Calculated properties

transition-state theory on rev-vdW-DF2//r²SCAN+rVV10 predicts that bis(cyclopentadienyl)dihydridomolybdenum adsorbed on a full inhibitor layer of acetylacetone (enol) (bound by Hacac + NH2* → C5H7O2* + NH3; 3.4 per nm²) on non-crystalline Si3N4 with 4.3 surface NH2 and 4.3 surface NH per square nanometer (supercell area of 1.16 nm²) (remark: not checked against measurements; one patch of a glass that a learned potential made; the slab has a lower form; with estimated vibrations) has an activation energy for molecular desorption from the Arrhenius equation at 250 °C of 0.49 eV, a decadic logarithm of the molecular desorption rate constant in s⁻¹ at 150 °C of 11.2, a decadic logarithm of the molecular desorption rate constant in s⁻¹ at 250 °C of 12.3 and a decadic logarithm of the molecular desorption rate constant in s⁻¹ at 350 °C of 13.1.
r²SCAN+rVV10//rev-vdW-DF2 predicts that CH3NHC adsorbed on Ni-terminated δ-Ni2Si(100) (axes b < a < c) (remark: the same calculation in rev-vdW-DF2 missed its lab check) has a ΔE_f (vs. CH4(g), NH3(g), H2(g)) of 2.55 eV.
rev-vdW-DF2 gives Mo(PhEt) adsorbed on Mo(321) (PhEt: ethylbenzene) a shortest molybdenum-molybdenum bond from adsorbate to surface of 2.40 angstrom, a minimum adsorbate–surface C–Mo distance of 2.19 angstrom, a minimum adsorbate–surface H–Mo distance of 2.08 angstrom, a maximum C–C bond distance in the adsorbate of 1.52 angstrom, an intra-adsorbate C–H bond length of 1.16 angstrom and an intra-adsorbate Mo–C bond length of 2.64 angstrom.
r²SCAN+rVV10 gives the polar Pca2₁ phase of Hf0.5Zr0.5O2 with 3.12 cat.% Lu and 3.12 cat.% Ta (zero external stress, single Hf15Zr15LuTaO64 SQS cell, concerted ferroelectric switching via tetragonal geometry) a saddle-point volume per cation site of 33.59 Å³ and a calculated band gap (at the transition state) of 4.30 eV.
transition-state theory on r²SCAN+rVV10 gives the reaction Ru(EtCp)(dmpd) → Ru(EtCp)* + dmpd* (Ru(EtCp)(dmpd) = (2,4-dimethylpentadienyl)(ethylcyclopentadienyl)ruthenium) at a full inhibitor layer of butylphosphonic acid (bound by BuPO3H2 → PC4H10O3* + ½ H2; 5.6 per nm²) on bare TiN(100) (1.78 nm² cell, gas at 10 Pa) (remark: not checked against measurements; a structure isn't fully relaxed; a surface atom is drawn up, over an unknown barrier; from a constrained structure, not a true saddle; its electronic state is in doubt; the final products' energy is unknown; with estimated vibrations) a log10(r_net / s⁻¹) per site at 150 °C, competing reactions neglected of -127.2, a log10(r_net / s⁻¹) per site at 250 °C, competing reactions neglected of -103.2 and a log10(r_net / s⁻¹) per site at 350 °C, competing reactions neglected of -86.8.
optB88-vdW//rev-vdW-DF2 gives the reaction IrO(cod)* → Ir(cod)* + O* on Ir(211) (cod: 1,5-cyclooctadiene) (remark: this method puts whole depositions too far uphill) a reaction energy relative to isolated adsorbed species, without coadsorbate interactions of -0.75 eV.
scalar-relativistic CCSD(T) predicts that a single gas-phase pair of neutral Hg and Tl atoms (lowest-energy state found, with respect to the isolated atoms) (remark: not checked against measurements; lacks spin-orbit coupling, which matters here) has a pair interaction energy at an interatomic distance of 1.2 Å of 174.9 eV, a pair interaction energy at an interatomic distance of 1.3 Å of 115.9 eV, a pair interaction energy at an interatomic distance of 1.4 Å of 76.52 eV, a pair interaction energy at an interatomic distance of 1.5 Å of 50.78 eV, a pair interaction energy at an interatomic distance of 1.6 Å of 33.34 eV and a pair interaction energy at an interatomic distance of 1.8 Å of 14.28 eV.
r2SCAN predicts that rock salt AlN with B on 16.7% of the cation sites (stress-free, one quasi-random Al40B8N48 cell) (remark: the same calculation in r2SCAN+rVV10 missed its lab check) has a relative energy with respect to the wurtzite phase of 426.6 meV per formula unit.
r2SCAN gives Si3Ge in the P-4m2 structure with 2.08% substitution of Si by Bi (7.5×10²⁰ cm⁻³) (ordered alloy, periodic array of neutral dopants, site beside 2 Si and 2 Ge, at the undoped r2SCAN lattice, site symmetry mm2) (remark: not checked against measurements; another form is close in energy, and other methods may prefer it) a mean Bi nearest-neighbour bond length of 2.652 angstrom, a shortest nearest-neighbour bond length at the bismuth atom of 2.633 angstrom, a longest Bi nearest-neighbor bond length of 2.671 angstrom, a Bi displacement from the substitutional site of 0.01 angstrom and a mean NN distance d_NN of the replaced atom (undoped host) of 2.379 angstrom.
r²SCAN+rVV10 gives a rock-salt MgO supercell with 1 of its 16 Mg atoms replaced by Be (biaxially strained (111) film, ε = 0%, space group R3m, pseudo-cubic frame with a ≤ b ≤ c) (remark: this method missed its lab check; r2SCAN+rVV10 missed a lab check of how strain shifts anatase's soft mode) a wavenumber of the soft transverse optical phonon polarised along a of 414 cm^-1, a soft-mode frequency along the b axis of 414 cm^-1, a soft-mode frequency (E ∥ c) of 414 cm^-1, a fraction of the a-axis ionic permittivity due to the soft mode of 0.20, a soft-mode fraction of the ionic dielectric constant along b of 0.28 and a fractional soft-mode contribution to ε_ion along c of 0.20.
LC-ωPBE-D3(BJ)/SMD//B3LYP-D4 predicts that the aqueous reaction H2O + Zr(OH)3(OZrF3) → ZrF3(OH) + Zr(OH)4 (undissociated molecules at 1 mol/L in pure water, no explicit solvent) (remark: checked against only a few measurements) has a Gibbs free energy of reaction at 25 °C of 10.4 kJ/mol.
ωB97M-V//ωB97X-D3(BJ) predicts that the gas-phase ion-pair formation e⁻ + CrO2F2 → CrO2F⁺ + F⁻ + e⁻ (remark: not checked against measurements) has a thermodynamic energy threshold E_thr at 0 K of 11.93 eV.
scalar-relativistic MP2 gives an isolated pair of neutral O and P atoms (lowest electronic state found, head-on collision, by centre-of-mass energy) (remark: not checked against measurements) a r_min(E = 1 eV) of 1.140 angstrom, a r_min(E = 3 eV) of 1.110 angstrom, a r_min(E = 10 eV) of 1.036 angstrom, a r_min(E = 30 eV) of 0.917 angstrom, a r_min(E = 100 eV) of 0.737 angstrom and a r_min(E = 300 eV) of 0.513 angstrom.
r2SCAN gives interstitial H at the As core of the 30° Shockley partial in GaAs in F-43m (Burgers vector 1/6⟨112⟩, line along ⟨110⟩, glide plane (111), core structure: glide set, with its core atoms paired along the line, one defect per 16.0 Å of line) (remark: this method missed its lab check in Si; includes the potential of a charged line, which depends on the cell) a defect–dislocation interaction energy, attraction counted as positive, Fermi energy 0.1 eV above the valence band edge of 0.65 eV and a defect–dislocation interaction energy, attraction counted as positive, Fermi energy 0.65 eV above the valence band edge of 1.75 eV.
TASK on r²SCAN+rVV10 geometries predicts that 2H-WSe2 (P63/mmc) substitutionally doped with vanadium to 3.2×10²⁰ cm⁻³ (2% of the tungsten sites) (layered crystal in bulk form, neutral dopant superlattice, r2SCAN+rVV10 cell parameters of the undoped host, SOC excluded) (remark: the same calculation in HSE06 missed its lab check) has a calculated change in E_g with doping (host-like valence edge to host-like conduction edge) of -0.042 eV.
r²SCAN + dilute-defect thermodynamics predicts that TiAl3 in I4/mmm (off-stoichiometric, +0.2 at.% Al, Strukturbericht D0_22) (remark: this method missed its lab check on diffusion in compounds; a lower path may exist) has a Q_2V,eff (∥ c, 300 °C), E_f,2V + E_m,2V of 5.13 eV.